{"formula": "elementary step CH2* → CH* + H* at the N/Ti-terminated (100) surface of TiN", "xc": "optB88-vdW//rev-vdW-DF2", "remark": "the same calculation in rev-vdW-DF2 missed its lab check", "activation barrier from the adsorbed reactant [eV]": 1.03}
{"formula": "Sb4 cluster adsorbed on graphene", "case": "unreacted with the surface", "xc": "rev-vdW-DF2", "remark": "the same calculation in r2SCAN+rVV10 missed its lab check", "energy of the heaped or upright form less the flat-lying form [eV]": -1.75}
{"formula": "a free-standing (110) film of 6 cation layers cut from tetragonal (P42/nmc) ZrO2", "case": "indexed on a 3.6 × 3.6 × 5.2 Å cell, with 1 NH3 taken up on each face per 26 Å² cell", "xc": "r2SCAN+rVV10", "remark": "not checked against measurements", "energy of the crystal that it was cut from relative to the bulk monoclinic (P21/c) phase [meV per cation]": 60.9}
{"formula": "ZnInGaO4 (indium gallium zinc oxide)", "sg": "R3m", "case": "Zn-site Fe (Fe_Zn), ordered approximant, q = +1 defect with 5 unpaired e⁻, 1E20 defects/cc, free-carrier scattering not included", "xc": "HSE06 (partly with r2SCAN force constants) + T-matrix and Boltzmann transport", "remark": "the same calculation in r2SCAN missed its lab check on dopants that give free carriers; leaves out scattering by the defect's spin or reorientation; the real, disordered material conducts heat much less well", "mean phonon-defect scattering rate from the mass change alone (0.5 THz) [ns⁻¹]": 0.00010, "mean phonon-defect scattering rate from the mass change alone (1 THz) [ns⁻¹]": 0.0017, "mean phonon-defect scattering rate from the mass change alone (1.5 THz) [ns⁻¹]": 0.0094, "mean phonon-defect scattering rate from the mass change alone (2 THz) [ns⁻¹]": 0.037, "mean phonon-defect scattering rate from the mass change alone (3 THz) [ns⁻¹]": 0.49, "mean phonon-defect scattering rate from the mass change alone (4 THz) [ns⁻¹]": 2.2}